formula	space group	system	functional	remark	result
tetragonal VAl2	I4/mmm	-	r²SCAN	not the ground state	volume 14.6 Å³ per atom
Zr2Si3C3Sn2	P3m1	at 4 GPa	PBEsol	-	volume 15.7 Å³ per atom
hexagonal NbMoSe4	P-6m2	-	LDA	-	electronic density of states near the Fermi level (within about 0.2 eV) 0.466 states/eV per atom
orthorhombic Ti6Co3Al7	Pmm2	[100], [010] shear strain component = +3.6%	PBE	-	net magnetization 0.05 μB/atom